- aluminum nitride, pair made of Ti at the Al position and Ca at the Al position (TiAl–CaAl), charge +1, spin 1/2, about C1 symmetry, nucleus: Al with 4 N at 1.85 to 1.90 Å, 1.9 Å from the atom with the most spin, the higher in isotropic coupling's size of 2 such: DD-PBE0 on HSE06 geometries (remark: the isotropic part lacks core polarization) isotropic hyperfine parameter a for ²⁷Al -28.4 MHz, b(²⁷Al) = (A∥ − A_iso)/2 0.87 MHz